[r2SCAN+rVV10] AlN (aluminum nitride), under biaxial strain of -2% in the (0001) plane: hole mass (harmonic mean over directions) = 0.912 m_e, energy relative to the unstrained cell = 13.68 meV/atom, mean in-plane stress, positive in tension = -10.72 GPa
[DFT (PBE)] zinc-blende InP [F-43m], +1.5% uniaxial strain along [001]: hole mass (harmonic mean over directions) = 0.085 m_e, energy relative to the unstrained cell = 1.043 meV/atom, uniaxial stress, positive in tension = 0.857 GPa; vs expt.: unstrained InP (F-43m): hole mass = 0.42 m_e (density-of-states)
[DFT-LDA] InAl3As4 [No. 215]: hole mass (harmonic mean over directions) = 0.215 m_e
[DFT (PBE)] GaP (gallium(III) phosphide), at 0.5 GPa: hole mass (harmonic mean over directions) = 0.215 m_e; vs expt.: GaP (zincblende, F-43m) at ambient pressure: hole mass = 0.5 m_e (300 K)
[DFT (PBE)] CdTe (cadmium telluride), under biaxial strain of +2.4% in the (001) plane: hole mass (harmonic mean over directions) = 0.113 m_e, energy relative to the unstrained cell = 4.700 meV/atom, mean in-plane stress, positive in tension = 0.850 GPa; vs expt.: unstrained CdTe (F-43m): hole mass = 0.63 m_e
[DFT (PBE)] B1 barium sulphide, (111) biaxial strain, ε_∥ = +1.5%, ε_⊥ = 0: hole mass (harmonic mean over directions) = 0.547 m_e, energy relative to the unstrained cell = 4.380 meV/atom, mean in-plane stress, positive in tension = 1.329 GPa
[DFT (PBEsol)] Cu3InGa2O6 [No. 12] (remark: doubtful): hole mass (harmonic mean over directions) = 2.501 m_e
[GLLB-SC] rock-salt SrTe [Fm-3m]: hole mass (harmonic mean over directions) = 0.415 m_e
[DFT (PBEsol)] Ca2ZnN2 [No. 139]: hole mass (harmonic mean over directions) = 0.764 m_e
[AM05] zinc-blende AlAs [F-43m], -1.2% uniaxial strain along [110]: hole mass (harmonic mean over directions) = 0.246 m_e, energy relative to the unstrained cell = 1.123 meV/atom, uniaxial stress, positive in tension = -1.300 GPa
[DFT (PBEsol)] Zn2STe [No. 115], (001) biaxial strain, ε_∥ = +3.6%, ε_⊥ = 0: hole mass (harmonic mean over directions) = 0.211 m_e, energy relative to the unstrained cell = 21.63 meV/atom, mean in-plane stress, positive in tension = 4.216 GPa
[BLYP] MgCN2 (magnesium cyanamide) [No. 166], (0001) biaxial strain, ε_∥ = +2.4%, ε_⊥ = 0: hole mass (harmonic mean over directions) = 1.314 m_e, energy relative to the unstrained cell = 6.489 meV/atom, mean in-plane stress, positive in tension = 3.825 GPa
[AM05] K4HI3 [No. 221] (remark: doubtful): hole mass (harmonic mean over directions) = 5.284 m_e
[DFT (PBE)] antifluorite Rb2Se [Fm-3m] (remark: doubtful): hole mass (harmonic mean over directions) = 2.607 m_e
[AM05] KN3 (potassium azide) [No. 166]: hole mass (harmonic mean over directions) = 2.379 m_e
[DFT (PBEsol)] NaCl-type sodium iodide: hole mass (harmonic mean over directions) = 0.730 m_e, shear modulus (Hill average) = 9.37 GPa, Young's modulus (Hill average) = 23.87 GPa, elastic constant C11 = 37.30 GPa, elastic constant C12 = 7.69 GPa; vs expt.: shear modulus = 8.4 GPa, Young's modulus = 22 GPa, C11 = 29.3 GPa (single crystal), C12 = 9 GPa (cubic, single crystal, 298 K)
[DFT (PBEsol)] ZnTe (zinc telluride): hole mass (harmonic mean over directions) = 0.182 m_e, shear modulus (Hill average) = 24.19 GPa, Young's modulus (Hill average) = 62.61 GPa, elastic constant C11 = 71.63 GPa, elastic constant C12 = 40.26 GPa; vs expt.: hole mass = 0.6 m_e (300 K), shear modulus = 23.5 GPa, Young's modulus = 60 GPa (polycrystal, 298 K), C11 = 71.3 GPa (300 K), C12 = 40.7 GPa (300 K)
[r2SCAN+rVV10] Ca3NSb [No. 221], cell parameters taken from Ca3NBi: hole mass (harmonic mean over directions) = 0.207 m_e
[PBE+D3] antifluorite potassium telluride, under biaxial strain of -2% in the (001) plane (remark: doubtful): hole mass (harmonic mean over directions) = 4.965 m_e
[DFT (PBE)] ScInN2 [No. 166], under +5.4% shear between [0001] and [1-100] (remark: doubtful): hole mass (harmonic mean over directions) = 0.415 m_e
[WC] beta-silicon carbide, -2% [110] uniaxial strain: hole mass (harmonic mean over directions) = 0.504 m_e; vs expt.: unstrained SiC (3C, F-43m): hole mass = 0.45 m_e
[DFT (PBE)] rock-salt magnesium selenide [No. 225]: hole mass (harmonic mean over directions) = 0.355 m_e
[r2SCAN meta-GGA] NaCl-type lithium iodide: hole mass (harmonic mean over directions) = 0.832 m_e
[GLLB-SC] MgZnSe2 [No. 166] (remark: doubtful): hole mass (harmonic mean over directions) = 0.595 m_e